When Au5AgZn4 [P4/mmm] is calculated with N12 (remark: doubtful: it includes the strain energy of another functional's geometry), the formation enthalpy is -0.19 eV per atom.